Formula, Case, Method, Remark, Result
Ni diffusion along the Σ5 (001) twist grain boundary in fcc Cu, -, RPBE, the same calculation in r2SCAN missed its lab check, Em of the substitutional Ni–Cu vacancy pair along [310] 0.44 eV; Em of the substitutional Ni–Cu vacancy pair along [-130] 0.46 eV
Ru(0001) with one hcp-bound O atom per four top-layer Ru atoms (2×2 periodicity), "C atom (bonded to 2 H and C, and to Ru of the surface; one of 2 alike) of intact adsorbed C2H4, coverage 0.99 per nm²", r²SCAN ΔSCF on r²SCAN+rVV10 geometries, -, Fermi-referenced C 1s XPS binding energy calibrated to a single measured peak 283.49 eV
baddeleyite-type hafnium oxide, "substitutional Ni on the Hf site (Ni(Hf)), net spin 2 μB at charge +2 and 1 μB at charge +1", HISS, the same atoms are lower as another defect; such values missed their lab check, "vertical PL energy, conduction band electron captured by the defect at q = +2 4.41 eV"
bare AlN(10-10), "band of the rock of CH3 bonded to Si (mixed with the rock of CH3 bonded to Al and Si; the 2nd highest in wavenumber of 3 such; 2 modes per cell) at the reacting site after the step SiMe3(NMe2) → SiMe3* + NMe2*, 0.9 nm² cell", r²SCAN+rVV10, the product may have lower forms, portion of the band attributable to the stated motion 54 %